DFT results

HSE06 run on Ba-substituted polar orthorhombic Hf0.5Zr0.5O2 with Ba on 6.25% of cation sites and 3.12% of the O sites vacant to compensate it, zero external stress, one Hf15Zr15Ba2O62 SQS supercell, one domain, index 1 for the long axis and 3 for the polar axis, pointing along P relative to fluorite (remark: not checked against measurements) finished: e33 piezoelectric coefficient = -1.40 C/m2, e31 piezoelectric coefficient = -1.89 C/m2, e32 piezoelectric coefficient = -2.04 C/m2, e15 piezoelectric coefficient = -0.52 C/m2, e24 piezoelectric coefficient = 0.38 C/m2